{"compound": "zinc blende GaN with Ca on 16.7% of the cation sites and Sn on 16.7% of the cation sites", "system": "stress-free, one quasi-random Ga32Ca8Sn8N48 cell", "method": "r²SCAN", "remark": "not checked against measurements", "lattice constant a [angstrom]": 4.696}
{"compound": "zinc blende AlN with In on 16.7% of the cation sites and La on 16.7% of the cation sites", "system": "stress-free, one quasi-random Al32In8La8N48 cell", "method": "DFT-LDA", "remark": "not checked against measurements", "lattice constant a [angstrom]": 4.619}
{"compound": "rock-salt GaN co-doped with 16.7 at.% Be and 16.7 at.% Si (cation basis)", "system": "stress-free, one quasi-random Ga32Be8Si8N48 cell", "method": "GGA-PBEsol", "remark": "not checked against measurements", "lattice constant a [angstrom]": 4.151}
{"compound": "perovskite SrTiO3 supercell of 8 formula units with 2 Ti replaced by Er and 1 O removed", "system": "lowest arrangement found, stress-free, space group P1, pseudocubic axes a ≤ b ≤ c", "method": "GGA-PBEsol", "remark": "not checked against measurements", "a [angstrom]": 3.967, "b-axis length [angstrom]": 3.969, "lattice constant c [angstrom]": 4.039, "V/Z [Å^3]": 63.60, "avg. ∠M–X–M (X = anion linking MX₆ octahedra) [deg]": 160.9, "largest absolute difference between a cell angle and 90° [deg]": 0.2}